ordered BaZn₁.₅Hg₀.₅AlGe (No. 5) by SG4 (remark: doubtful: it includes the strain energy of another functional's geometry) => energy of mixing ΔE_mix (reference states: BaZn₂AlGe and BaHg₂AlGe, both in space group Imm2) -13.09 meV atom⁻¹